First-principles data

ZnO (space group R3m), neutral Zn vacancy (site 1 of 4), 32-atom cell by DFT (r2SCAN) (remark: doubtful: the moment doesn't fit the electron count, so bands are partly filled on this k-mesh) -> net μ$_{spin}$ per cell 1.754 Bohr magnetons, largest local magnetic moment (spin contribution) 0.401 Bohr magnetons
4H-ZnS, Ge$_\text{S}$ center (site 1 of 2), substitution level 1/16 by DFT (r2SCAN) (remark: doubtful: the moment doesn't fit the electron count, so bands are partly filled on this k-mesh) -> net μ$_{spin}$ per cell 0.875 Bohr magnetons, largest local magnetic moment (spin contribution) 0.216 Bohr magnetons
Mg2Zn3S2Te3 (space group Cm), neutral Zn vacancy (site 2 of 3), 30-atom cell by DFT (LDA) (remark: doubtful: the moment doesn't fit the electron count, so bands are partly filled on this k-mesh) -> net μ$_{spin}$ per cell 0.691 Bohr magnetons, largest local magnetic moment (spin contribution) 0.114 Bohr magnetons
GaAl$_5$N$_4$P$_2$ (space group Cm, monoclinic), Ge$_\text{P}$ center (site 2 of 2), substitution level 1/8 by AK13 (remark: doubtful) -> net μ$_{spin}$ per cell 1.002 Bohr magnetons
YVO$_4$ (space group I4$_1$/amd, tetragonal), Ru$_\text{V}$ center, substitution level 1/6 by LDA+U -> net μ$_{spin}$ per cell 1 Bohr magnetons, largest local magnetic moment (spin contribution) 0.571 Bohr magnetons
ordered Si$_{0.5}$Ge$_{0.5}$ (space group R3, rhombohedral), Co$_\text{Si}$ center (site 3 of 4), substitution level 1/24 by DFT (r2SCAN) -> net μ$_{spin}$ per cell 1 Bohr magnetons, largest local magnetic moment (spin contribution) 1.213 Bohr magnetons
LiBeN (space group P2$_1$/c, monoclinic), Ge$_\text{N}$ center, substitution level 1/16 by DFT (PBEsol) -> net μ$_{spin}$ per cell 1 Bohr magnetons, largest local magnetic moment (spin contribution) 0.162 Bohr magnetons
CaZrFe$_4$Si$_4$ (space group P4/mmm, tetragonal), Ge$_\text{Si}$ center (5-fold site), substitution level 1/16 by hybrid DFT (HSE06) (remark: doubtful) -> net μ$_{spin}$ per cell 17.76 Bohr magnetons
LiZn$_2$GaO$_4$ (space group I$\bar{4}$2m, tetragonal), neutral V$_\text{Zn}$ center, 32-atom simulation cell by DFT (r2SCAN) -> net μ$_{spin}$ per cell 2 Bohr magnetons, largest local magnetic moment (spin contribution) 0.423 Bohr magnetons
MoGaO4 (space group I41md), neutral H interstitial, 36-atom cell by vdW-DF2 -> net μ$_{spin}$ per cell 6.969 Bohr magnetons, largest local magnetic moment (spin contribution) 1.327 Bohr magnetons
Y$_3$AlO$_6$ (space group R$\bar{3}$, rhombohedral), neutral Li$_\text{i}$ center, 40-atom simulation cell by r2SCAN+D3(BJ) (remark: doubtful) -> net μ$_{spin}$ per cell 0.407 Bohr magnetons, largest local magnetic moment (spin contribution) 0.011 Bohr magnetons
Ba3Sn2O7 (space group I4/mmm), V substituting for Sn, 1 in 4 by DFT (PBEsol) -> net μ$_{spin}$ per cell 1 Bohr magnetons, largest local magnetic moment (spin contribution) 0.781 Bohr magnetons
Sr$_4$Te$_3$ (space group R$\bar{3}$m, rhombohedral), neutral V$_\text{Sr}$ center (6-fold site), 28-atom simulation cell by TASK (remark: doubtful: the moment doesn't fit the electron count, so bands are partly filled on this k-mesh) -> net μ$_{spin}$ per cell 1.773 Bohr magnetons, largest local magnetic moment (spin contribution) 0.036 Bohr magnetons
GeBi$_2$Te$_4$ (space group R$\bar{3}$m, rhombohedral), Pt$_\text{Ge}$ center, substitution level 1/4 by rev-vdW-DF2 (remark: doubtful) -> net μ$_{spin}$ per cell 0.449 Bohr magnetons, largest local magnetic moment (spin contribution) 0.108 Bohr magnetons
ordered In$_{0.5}$Ga$_{0.5}$Se (space group P$\bar{6}$m2, hexagonal), Sn$_\text{Ga}$ center (next to 1 In and 3 Se), substitution level 1/12 by r2SCAN+rVV10 (remark: doubtful) -> net μ$_{spin}$ per cell 0.333 Bohr magnetons, largest local magnetic moment (spin contribution) 0.054 Bohr magnetons
CaSnF$_6$ (space group Fm$\bar{3}$m, cubic), In$_\text{Sn}$ center, substitution level 1/4 by DFT (LDA) -> net μ$_{spin}$ per cell 1 Bohr magnetons, largest local magnetic moment (spin contribution) 0.096 Bohr magnetons
corundum-type In$_2$O$_3$ (space group R$\bar{3}$c, rhombohedral), Au$_\text{In}$ center, Au doping level: 3.57% by DFT (LDA) (remark: doubtful: the moment doesn't fit the electron count, so bands are partly filled on this k-mesh) -> net μ$_{spin}$ per cell 1.778 Bohr magnetons, largest local magnetic moment (spin contribution) 0.704 Bohr magnetons
NaY$_2$AgSe$_4$ (space group P2/m, monoclinic), neutral V$_\text{Y}$ center (site 1 of 2), 32-atom simulation cell by DFT (LDA) (remark: doubtful) -> net μ$_{spin}$ per cell 0.125 Bohr magnetons, largest local magnetic moment (spin contribution) 0.010 Bohr magnetons
IrCo$_5$ (space group P$\bar{6}$2m, hexagonal), Zn$_\text{Co}$ center (next to 9 Co and 3 Ir), substitution level 1/30 by DFT (PBEsol) (remark: doubtful) -> net μ$_{spin}$ per cell 46.87 Bohr magnetons
Al$_6$PAs$_5$ (space group C2, monoclinic), neutral V$_\text{As}$ center (site 3 of 3), 48-atom simulation cell by DFT (r2SCAN) -> net μ$_{spin}$ per cell 1 Bohr magnetons, largest local magnetic moment (spin contribution) 0.084 Bohr magnetons
alpha-V$_2$O$_5$ (space group Pmmn, orthorhombic), Cu$_\text{V}$ center, substitution level 1/8 by DFT (r2SCAN) -> net μ$_{spin}$ per cell 1.999 Bohr magnetons, largest local magnetic moment (spin contribution) 1.184 Bohr magnetons
BeCdSe2 (space group Pna21), Sb substituting for Se (site 1 of 2), 1 in 16 by DFT (PBEsol) -> net μ$_{spin}$ per cell 1 Bohr magnetons, largest local magnetic moment (spin contribution) 0.182 Bohr magnetons
CsMnCrF6 (space group P312), neutral Li interstitial, 27-atom cell by vdW-DF-C09 -> net μ$_{spin}$ per cell 25 Bohr magnetons, largest local magnetic moment (spin contribution) 4.585 Bohr magnetons
VIn$_2$AlO$_6$ (space group R3, rhombohedral), Co$_\text{V}$ center, substitution level 1/4 by EV93 (remark: doubtful) -> net μ$_{spin}$ per cell 2 Bohr magnetons, largest local magnetic moment (spin contribution) 2.593 Bohr magnetons
CaZnAsCl, Te$_\text{Cl}$ center in a sheet, substitution level 1/8 by HSEsol (remark: doubtful) -> net μ$_{spin}$ per cell 0.000 Bohr magnetons, largest local magnetic moment (spin contribution) 0.000 Bohr magnetons
cubic AlSb, Au$_\text{Al}$ center, substitution level 1/27 by DFT (LDA) (remark: doubtful: the moment doesn't fit the electron count, so bands are partly filled on this k-mesh) -> net μ$_{spin}$ per cell 0.669 Bohr magnetons, largest local magnetic moment (spin contribution) 0.103 Bohr magnetons
ZrO$_2$ (space group Pca2$_1$, orthorhombic), Ag$_\text{Zr}$ center, substitution level 1/8 by mTASK -> net μ$_{spin}$ per cell 0.999 Bohr magnetons, largest local magnetic moment (spin contribution) 0.475 Bohr magnetons
B$_6$P$_2$AsSb$_3$ (space group P3m1, trigonal), neutral V$_\text{Sb}$ center (site 1 of 3), 48-atom simulation cell by PBEsol+SOC -> net μ$_{spin}$ per cell 0.945 Bohr magnetons, largest local magnetic moment (spin contribution) 0.241 Bohr magnetons, maximum absolute m$_{orb}$ over all atomic sites 0.000 Bohr magnetons
ordered PbSe$_{0.25}$Te$_{0.75}$ (space group Pmmm, orthorhombic), neutral V$_\text{Pb}$ center (site 3 of 3), 32-atom simulation cell by RS-DDH (remark: doubtful) -> net μ$_{spin}$ per cell 2 Bohr magnetons
CsH$_6$AsC$_2$Se$_2$ (space group C2/c, monoclinic), neutral V$_\text{Cs}$ center, 48-atom simulation cell by DD-RSH-CAM -> net μ$_{spin}$ per cell 1 Bohr magnetons
andalusite (Al$_2$SiO$_5$), Cd$_\text{Al}$ center (5-fold site), substitution level 1/8 by mBEEF -> net μ$_{spin}$ per cell 0.999 Bohr magnetons, largest local magnetic moment (spin contribution) 0.211 Bohr magnetons
ilmenite NiTiO3 (space group R-3), Mn substituting for Ti, 7.14% Mn by N12 (remark: not the ground state; doubtful) -> net μ$_{spin}$ per cell 27 Bohr magnetons, largest local magnetic moment (spin contribution) 1.475 Bohr magnetons